Crystal; Space group; Case; Method; Remark; Result
Cs2La4IrSi11; P-6m2; -; r2SCAN; -; net moment 0.0 μB/atom
Ni5Nb3O12; R3; -; r²SCAN+U; the magnetic order is undecided; "largest atomic moment 1.68 μB; magnetisation 0.05 T; lead of parallel spins over the best other order -3 meV per magnetic atom"
BaLa2ZnTe5; I4/mcm; (001) surface; r2SCAN; -; surface energy 0.4 J/m2
MgZnSnGeN4; Pc; -; r2SCAN; -; "shear modulus 80 GPa; Young's modulus 206 GPa"
Ni3Co2O6; C2/m; -; r²SCAN+U; -; volume 9 Å³/atom
KPdNb7O19(100) surface; Pc; -; r2SCAN; may be polar; surface energy 0.9 J/m2
La8Ta7PO32; P1; -; r²SCANh; -; computed band gap 4.6 eV
Ga2TaSbO8; Pc; carriers: electrons; HSE06; -; least vertical distance from the electrons' band to the next, near its edge, in HSE06, up to 5 eV 0.45 eV